Formula  System  Functional  Remark  Position of the 0/-1 charge transition level relative to the valence-band maximum of 4H-SiC [eV]
interstitial H near the interface of SiO2 on 4H-SiC(11-20)  6.8 Å into the 4H-SiC from interface 1, bonded to 1 C + 1 Si at charge +1, bonded to 4 Si at charge -1  TASK  one site in one model; a metastable level in HSE06; its depth differs with its charge; the same calculation in HSE06 missed its lab check  0.75